{"formula": "wurtzite AlN co-doped with Ca (12.5% of cation sites) and Si (12.5% of cation sites)", "case": "stress-free, one quasi-random Al36Ca6Si6N48 cell, uniform polarization reversal through the layered hexagonal structure", "xc": "LDA", "remark": "not checked against measurements", "barrier height for polarization switching [meV per formula unit]": 222.9, "end-point energy difference of the switching path (final minus initial) at fixed dopant arrangement [meV per formula unit]": -7.0, "Ps along c (ΔP/2) [μC/cm2]": 130.7}
{"formula": "wurtzite AlN with 33.3% Lu on the cation sublattice", "case": "(0001) film at +1% biaxial strain, one quasi-random Al32Lu16N48 cell, uniform polarization reversal through the layered hexagonal structure", "xc": "HSE06 on r2SCAN+rVV10 geometries", "remark": "not checked against measurements", "barrier height for polarization switching [meV per formula unit]": 272.5}